{"compound": "B82-Zr2Al", "space_group": "No. 194", "method": "r2SCAN-L", "average DOS within approximately ±0.4 eV of the Fermi level [states/eV per atom]": 0.941}
{"compound": "AgTl2VCl6", "system": "(10-10)-cut slab, ≈12-Å-thick layer with the outermost Cl substituted by I, indices in the ordered crystal's lattice basis", "method": "HISS", "largest on-site spin moment [μ_B]": 1.837}
{"compound": "MgZn4Se5(1 0 0) surface", "space_group": "No. 82", "system": "13.5-Å-thick slab", "method": "hybrid DFT (HSE06)", "ionization energy [eV]": 6.33}
{"compound": "dihafnium nitride(0 1 0) surface", "space_group": "No. 58", "system": "10.9-Å-thick slab", "method": "DFT (r2SCAN)", "mean nearest-neighbour distance [Å]": 2.186, "distance between the top and bottom atomic planes of the slab [Å]": 9.771, "minimum nearest-neighbour distance [Å]": 2.077}
{"compound": "FePd2Au(1 1 0) surface", "space_group": "No. 123", "system": "7.8-Å-thick slab", "method": "DFT (r2SCAN)", "specific surface energy [J m⁻²]": 1.55}
{"compound": "fluorite-type PtSn2", "system": "point defect Cd_{Pt}, substituted fraction x = 1/8", "method": "DFT (r2SCAN)", "remark": "doubtful", "average DOS within approximately ±0.4 eV of the Fermi level [states/eV per atom]": 0.403}
{"compound": "Ti4Ge2SnPb", "space_group": "No. 10", "method": "hybrid DFT (HSE06)", "V/N [Å³ per atom]": 19.4}
{"compound": "La3Cr2N6", "space_group": "I4/mmm", "system": "(101) surface, 3.7 Å film", "method": "DFT (r2SCAN)", "remark": "doubtful", "largest on-site spin moment [μ_B]": 1.418}
{"compound": "Co4NiCu2", "space_group": "No. 166", "method": "PET-OMat-S (machine-learned potential)", "E_form [eV atom⁻¹]": 0.04}
{"compound": "In3Ga4AsSb6", "space_group": "No. 1", "system": "neutral point defect v_{In} (site 3 of 3), calculated in a cell of 28 atoms", "method": "DFT (r2SCAN)", "average outward movement of the atoms coordinating the defect site [Å]": -0.421, "maximum host-atom displacement Δr_max [Å]": 0.474}
{"compound": "Bi2Sb2STe5", "space_group": "No. 8", "system": "point defect Se_{Te} (site 5 of 5), substituted fraction x = 1/15", "method": "PET-OMat-S (machine-learned potential)", "remark": "doubtful: it includes the strain energy of another functional's geometry", "substitution energy E_sub [eV]": -0.10}
{"compound": "Ir2YO6", "space_group": "No. 162", "method": "DFT (r2SCAN)", "magnetization M [μB/atom]": 0.33}
{"compound": "calcite CaCO3", "space_group": "R-3c", "system": "P substituting for O, 1 in 24", "method": "hybrid DFT (HSE06)", "unit cell dimension a [Å]": 5.056, "lattice parameter c [Å]": 17.54, "mean distance between the dopant and the closest atom [Å]": 1.746, "relative change in volume per atom [%]": 4.150}
{"compound": "RhCoAl2(1 1 0) surface", "space_group": "No. 225", "system": "16.4-Å-thick slab", "method": "DFT (r2SCAN)", "specific surface energy [J m⁻²]": 2.13}
{"compound": "La2Hf", "space_group": "Immm", "method": "DFT (r2SCAN)", "average DOS within approximately ±0.4 eV of the Fermi level [states/eV per atom]": 1.428}
{"compound": "Zn6SSe5", "space_group": "No. 146", "system": "point defect Ga_{Zn} (site 4 of 4), substituted fraction x = 1/24", "method": "DFT (r2SCAN)", "remark": "doubtful: the moment doesn't fit the electron count, so bands are partly filled on this k-mesh", "computed maximum bandgap in the neighbourhood of the Fermi energy [eV]": 1.721, "computed highest occupied to lowest unoccupied eigenvalue gap [eV]": 0.000}